Computed values

With HSE06, we obtain for a Th<sub>2</sub>N<sub>2</sub>Se(11-20) slab (P-3m1) (slab thickness = 4.0 Å) a surface energy σ of 1.07 J m⁻². With SevenNet-0 (machine-learned potential), we obtain for a titanium monosulfide(100) slab (I4<sub>1</sub>md) (slab thickness = 11.2 Å) a surface energy σ of 1.14 J m⁻². Calculations on Fr2KI3 (P-3m1) with PET-MAD-S 1.6 (machine-learned potential) yield an isotropic shear modulus μ (Hill approximation) of 5.08 GPa, a Young's modulus (Voigt–Reuss–Hill average) of 12.94 GPa, a C<sub>11</sub> of 14.79 GPa, a C<sub>12</sub> of 5.11 GPa, a C<sub>13</sub> of 7.37 GPa and a C<sub>33</sub> of 17.02 GPa. With PBEsol, we obtain for TaCo<sub>2</sub>Cu (P4/mmm) (remark: doubtful: the average over energy may be far from the value at the Fermi level itself, and can even change the other way) a density of states within about 0.4 eV of the Fermi energy of 0.294 states/eV per atom. With TPSS, we obtain for Li<sub>3</sub>Hg<sub>2</sub>In<sub>3</sub>Se<sub>3</sub>S<sub>5</sub> (P1) (remark: doubtful: it includes the strain energy of another functional's geometry) an enthalpy of formation of -0.73 eV/atom. With r2SCAN+rVV10, we obtain for Ga substituting for Zn (site 1 of 2) in Cd3ZnS4 (P3m1) (1 in 6) (remark: doubtful: it includes the strain energy of another functional's geometry) an energy of substitution of 1.42 eV. Calculations on Ba<sub>3</sub>Ag<sub>8</sub> (Immm) with AM05 (remark: doubtful: it includes the strain energy of another functional's geometry) yield an enthalpy of formation of -0.15 eV/atom. Calculations on GdScSi (I4/mmm) with HSE06 yield a computed E<sub>g</sub> of 0.00 eV. Calculations on Mg<sub>2</sub>Cd<sub>3</sub>S<sub>4</sub>Se (Imm2) with HLE16 (remark: doubtful) yield a directionally averaged hole effective mass (harmonic mean) of 1.201 m_e. Calculations on a (111) film of Hf2Co6B (about 9 Å thick (on the ordered crystal's own axes), with Ni for the outermost Co) with r2SCAN (remark: doubtful) yield an electron work function of 4.76 eV. With PET-OMat-S (machine-learned potential), we obtain for Nb3MoRu2 (P4/mmm) an isotropic shear modulus μ (Hill approximation) of 71.30 GPa, a Young's modulus (Voigt–Reuss–Hill average) of 192.9 GPa, a C<sub>11</sub> of 314.3 GPa, a C<sub>12</sub> of 180.9 GPa, a C<sub>13</sub> of 157.6 GPa and a C<sub>33</sub> of 348.4 GPa. Calculations on neutral v<sub>Ca</sub> (site 2 of 2) in Ca<sub>2</sub>MnSnSe<sub>4</sub> (P2/m) (supercell of 32 atoms) with HSE06 (remark: doubtful: the moment doesn't fit the electron count, so bands are partly filled on this k-mesh) yield a computed largest gap near E<sub>F</sub> of 1.899 eV, a computed occupied-unoccupied gap of 0.000 eV, a total magnetic moment per cell of 19 μB and a maximum local spin moment of 4.557 μB. With HSE06+D3(BJ), we obtain for a sheet of Al3B5N5P3 (Cm) (2 layers) (remark: doubtful: the cell may not be fully relaxed) a computed E<sub>g</sub> of 1.43 eV. With r2SCAN, we obtain for Sn<sub>Ga</sub> in SrZn<sub>3</sub>Ga (I4mm) (1 in every 5 substituted) an energy of substitution of -0.13 eV. With PBEsol, we obtain for Mg<sub>2</sub>HgZn<sub>2</sub>Se<sub>5</sub> (I-4m2) a directionally averaged hole effective mass (harmonic mean) of 0.297 m_e, an isotropic shear modulus μ (Hill approximation) of 18.89 GPa, a Young's modulus (Voigt–Reuss–Hill average) of 50.81 GPa, a C<sub>11</sub> of 86.06 GPa and a C<sub>12</sub> of 29.86 GPa. With HSE06, we obtain for a Ca<sub>4</sub>IrZn(001) slab (C2/c) (slab thickness = 5.5 Å) a density of states within about 0.2 eV of the Fermi energy of 0.547 states/eV per atom. With PBEsol, we obtain for HfNb<sub>2</sub>MoC<sub>4</sub> (C2/m) a lowest optical-branch frequency at the BZ center (negative for an imaginary mode) of 51.29 cm-1. With WC, we obtain for Sr substituting for Y in YAl6 (P4/nbm) (1 in 4) a density of states within about 0.4 eV of the Fermi energy of 0.299 states/eV per atom. With SevenNet-0 (machine-learned potential), we obtain for Mn<sub>2</sub>FePt<sub>4</sub>Ni<sub>4</sub> (Immm) (remark: doubtful: it relaxed to a cell whose proportions differ from the given one's by over 8%) an isotropic shear modulus μ (Hill approximation) of 44.44 GPa, a Young's modulus (Voigt–Reuss–Hill average) of 122.2 GPa, a highest zone-center phonon frequency of the computed cell of 210.2 cm-1, a Poisson's ratio from the Hill-averaged bulk and shear moduli of 0.375, a longitudinal sound speed in the polycrystalline material of 4.064 km s⁻¹ and a transverse acoustic velocity v<sub>T</sub> in polycrystalline form of 1.818 km s⁻¹. With PBEsol, we obtain for a BaGa<sub>5</sub>(11-20) slab (P6/mmm) (slab thickness = 9.1 Å) an electron work function of 3.31 eV. Calculations on Cr substituting for Ge in thortveitite-type Sc2Ge2O7 (C2/m) (1 in 6) with HSE06 yield an energy of substitution of -0.34 eV. Calculations on Pt<sub>Sc</sub> in delafossite ScCuO<sub>2</sub> (R-3m) (1 in every 7 substituted) with HSE06 yield a computed occupied-unoccupied gap of 1.319 eV, a total magnetic moment per cell of 1 μB and a maximum local spin moment of 0.599 μB. Calculations on Fe<sub>3</sub>Co<sub>2</sub>Pt<sub>4</sub>Ni (Pmm2) with MACE-MPA-0 (machine-learned potential) yield a lowest optical-branch frequency at the BZ center (negative for an imaginary mode) of 42.60 cm-1. With r2SCAN, we obtain for a (110) film of WCr3 (about 8 Å thick) a computed E<sub>g</sub> of 0.00 eV.